DFT results

Within PET-OMat-S (machine-learned potential), Mg4FeSTe4 [I-4] is found to have a formation energy of -0.73 eV per atom.

Zr6SiP2 [P-62m] was studied in BEEF-vdW, where its density of states within about 0.2 eV of the Fermi level equals 0.339 states/eV per atom.